DFT results

PBEsol run on tetragonal Cu₂ZnSnS₄ [I-4], neutral interstitial Sn, 32-atom supercell finished: largest atomic shift in the host crystal = 1.894 Å
r2SCAN run on tetragonal Cd₂ZnSSe₂ [I-4m2], neutral interstitial S, 30-atom supercell finished: largest atomic shift in the host crystal = 1.183 Å
PBEsol run on rhombohedral InGaZnO₄ [R3m], neutral F in an interstitial position, 28-atom supercell finished: largest atomic shift in the host crystal = 0.217 Å
r2SCAN+D3(BJ) run on orthorhombic ordered W₀.₅Mo₀.₅S₂ [Pmma], neutral Cu in an interstitial position, 24-atom supercell finished: largest atomic shift in the host crystal = 0.147 Å
PBE run on rock-salt ScP [Fm-3m], neutral H interstitial, 32-atom cell finished: largest atomic shift in the host crystal = 0.091 Å
PBEsol run on triclinic Ir₃Te₄Se₄ [P-1], neutral interstitial Se, 33-atom supercell finished: largest atomic shift in the host crystal = 0.308 Å
PBEsol run on tetragonal GeSi₅ [I-4m2], neutral Cu in an interstitial position, 30-atom supercell finished: largest atomic shift in the host crystal = 0.070 Å
r2SCAN run on orthorhombic Cd₃MgS₂Se₂ [Cmm2], neutral interstitial Cd, 32-atom supercell finished: largest atomic shift in the host crystal = 0.384 Å
PBEsol run on orthorhombic ordered Ta₁.₅Nb₀.₅O₅ [Amm2], neutral interstitial Nb, 28-atom supercell finished: largest atomic shift in the host crystal = 0.620 Å
PBEsol run on trigonal MgCdZn₂O₄ [P3m1], neutral interstitial O, 32-atom supercell finished: largest atomic shift in the host crystal = 0.999 Å
PBEsol run on RuO2 [P42/mnm], neutral F interstitial, 24-atom cell finished: largest atomic shift in the host crystal = 0.654 Å
PBE run on Al2PSb [R3m], neutral P vacancy, 28-atom cell (remark: doubtful) finished: largest atomic shift in the host crystal = 1.879 Å